Calculated properties

TaNbC2 (space group P63/mmc) / DFT-r2SCAN / heat of formation -0.69 eV/atom
Ge3TeSe2 (space group P3m1, #156) / r²SCAN+rVV10 / heat of formation -0.13 eV/atom
lithium iodide (space group I4/mmm, #139) / r²SCAN+D4 / heat of formation -1.36 eV/atom; vs experiment: LiI (cubic, Fm-3m): formation enthalpy -270.3 kJ/mol (298 K)
ordered Ta3Sn0.5Ge0.5 (space group Pm-3, #200) / DFT-r2SCAN / heat of formation -0.12 eV/atom
ScSbO3 (space group R-3) / optB86b-vdW / heat of formation -2.54 eV/atom
BiAl2Sb (space group R3m, #160) / r²SCAN+rVV10 / heat of formation -0.10 eV/atom
MnFeCoSi (space group F-43m) / DFT-r2SCAN / heat of formation -0.31 eV/atom
NaCa2GdFe4Ti8O24 (space group Pmm2) / r²SCAN+U / heat of formation -2.98 eV/atom